Computed values

formula  space group  system  method  remark  result
quartz-type GeO$_2$  -  complex of a F-on-O substitution and a vacancy on the O sublattice, charge 0, spin 1/2, about C1 symmetry, nucleus: Ge with 3 O at 1.78 to 1.79 Å, with the most spin  HSE06 hybrid DFT  this charge is never the stable one; the isotropic part lacks core polarization  principal ⁷³Ge hyperfine value (smallest in size) -528 MHz; principal ⁷³Ge hyperfine value (middle in size) -528 MHz; principal ⁷³Ge hyperfine value (largest in size) -564 MHz
surface reaction C$_2$H$_6$* → C$_2$H$_5$* + H* on aluminum-terminated D023-ZrAl$_3$(110)  -  -  rev-vdW-DF2  this method missed its lab check  activation barrier from the adsorbed reactant 1.33 eV; energy of the transition state relative to the gas-phase reactant 1.12 eV
amorphous Ga-Zn oxide (Ga:Zn = 1:5)  -  H atom (neighbours Zn at 1.62 Å (which has 3 O), Zn at 1.68 Å (3 O); nearest O at 2.57 and 2.81 Å) at an O vacancy holding one H (charge +1; as H on metal; the missing O was bonded to 1 Ga and 2 Zn; nearest metals Zn at 1.7 Å, Zn at 1.8 Å, Ga at 2.9 Å, Zn at 3.0 Å and Zn at 3.5 Å)  HSE06 on r2SCAN geometries  such values missed their lab check, which had only other elements; a learned potential made the glass  quadrupole coupling C_Q of ²H 0.094 MHz; field-gradient asymmetry η 0.09
hexagonal La$_2$O$_3$  -  complex of an Al-on-La substitution and a native O interstitial, charge +1, spin 1/2, about C1 symmetry, nucleus: O with 1 O at 1.34 Å and 5 La at 2.69 to 3.00 Å, 1.34 Å from the atom with the most spin  HSE06 hybrid DFT  -  principal ¹⁷O hyperfine value (smallest in size) 23.2 MHz; principal ¹⁷O hyperfine value (middle in size) 28.0 MHz; principal ¹⁷O hyperfine value (largest in size) -135 MHz; core-polarization part of the isotropic ¹⁷O hyperfine coupling 42.6 MHz
hydroxylated α-cristobalite SiO$_2$(101) with 4.9 single silanols per nm²  -  reaction O-Mn(C5H5)* + N2H4 → O-Mn(NHNH2)* + CpH (co-reactant's ligand exchange; following O-H* + MnCp2 → O-Mn(C5H5)* + CpH; the grafted Mn is bonded to one O and one OH of the surface), 1.63 nm² cell  HSE06-D3(BJ)//r2SCAN+rVV10  not checked against measurements; other bonds change too; the reference surface isn't in its lowest form  reaction energy (from the separated reactants to the separated products) 0.42 eV; reaction energy (from the separated reactants to the adsorbed products, before desorption) -0.44 eV; desorption energy of the gaseous product 0.86 eV
monoclinic ScAl$_7$N$_8$  Cm, monoclinic  Er-on-Sc substitution, an ordered alloy  r2SCAN with HSE06 band edges + a polaron self-interaction correction  such peaks were too low in GaN  emission peak if radiative (electron capture at charge +1) 3.94 eV
a-Si$_2$N$_2$O (1.7 NH$_2$ nm⁻², 3.4 OH nm⁻², 3.4 NH nm⁻²)  -  etch step (*N)(*O)2Si(NH2) + HF(g) → (*N)(*O)2SiF + NH3(g) (HF replacing NH2, with a neighbouring group of the surface as the proton's relay), at the Si that starts bonded to O at 1.63, O at 1.64, N at 1.71 and N at 1.72 Å, whose 1.71 Å bond breaks, 1.18 nm² cell  RPBE//r2SCAN+rVV10  r2SCAN+rVV10 missed its lab check on barriers; its edge-sharing tetrahedra may be unusually reactive; one patch of a glass that a learned potential made; one site of one small amorphous model; the surface is metastable, as it has a lower form  activation barrier (from the adsorbed state) 1.00 eV; transition-state energy (relative to the separated reactants) 0.39 eV; reverse barrier (from the adsorbed products) 1.43 eV
α-Al$_2$O$_3$  -  complex of a Ca-on-Al substitution and a Hf-on-Al substitution, in its lowest form at each charge  DD-r2SCAN  not checked against measurements  relaxation volume (charge -1, Fermi level at the valence band top) 24.3 Å³; relaxation volume (charge -1, Fermi level at the conduction band bottom) 16.3 Å³
amorphous indium gallium zinc oxide with an atomic ratio of In:Ga:Zn = 1:4:1  -  O atom (neighbours Ga at 1.82 Å (which has 4 O), Ga at 1.90 Å (5 O), Ga at 1.96 Å (5 O); 2.24 Å from the defect) at an O vacancy holding one H (charge +1; as H on metal; the missing O was bonded to 1 In and 3 Ga; nearest metals Ga at 1.9 Å, Ga at 2.1 Å, Ga at 2.5 Å, In at 2.5 Å and Ga at 3.2 Å)  LAK ΔSCF on r2SCAN geometries  not checked against measurements; a learned potential made the glass; without the cell's charged background, about 0.2 eV higher per unit of positive charge  core-level O 1s binding-energy shift (relative to its element's mean in the defect-free film) 0.18 eV
amorphous indium gallium zinc oxide with an atomic ratio of In:Ga:Zn = 3:2:1  -  O atom (bonded to 2 Ga and 1 Zn; 3.69 Å from the defect) at interstitial H (charge +1; as a hydroxyl; nearest metals Ga at 2.5 Å, In at 2.7 Å, Zn at 2.8 Å, Ga at 3.1 Å and In at 3.1 Å)  HSE06 on r2SCAN geometries  such values missed their lab check; a learned potential made the glass; includes a lasting rearrangement of the glass  quadrupole coupling C_Q of ¹⁷O 4.76 MHz
IrSi  Pnma  Pt migration by the vacancy mechanism, on Si's site, paired with a vacancy of Si, axes b < a < c  PBEsol on r2SCAN geometries  not checked against measurements; an upper bound; activation energies built on it missed their lab check  migration barrier (along [010]) 0.75 eV; upper bound on the migration barrier (in all three dimensions) 1.99 eV; top of the highest hop in which the guest moves (above the lowest guest-vacancy pair) 0.15 eV
V_Si near the interface of SiO$_2$ on the 4H polytype of SiC, (11$\bar{2}$0) face  -  2.3 Å into the 4H-SiC from interface 1, at a site bonded to 4 C  HSE06 hybrid DFT  one site in one model; this method missed its lab check  vertical level above valence band of 4H-SiC (charge -2 to -3) 3.50 eV; relaxation energy after the vertical transition (charge -2 to -3) 0.40 eV; vertical level above valence band of 4H-SiC (charge -3 to -2) 2.66 eV; relaxation energy after the vertical transition (charge -3 to -2) 0.44 eV; mass-weighted displacement ΔQ between the charge states (-2/-3) 1.0 amu^½ Å